Within GGA-PBEsol, Pt6Zn2N [P4/mmm] is found to have a c33 of 265.5 GPa, a c44 of 35.82 GPa, a ν_VRH of 0.418, an isotropic aggregate VP of 4.025 km/s, a vt (polycrystal) of 1.508 km/s and an elastic Debye temperature θD of 210.1 K.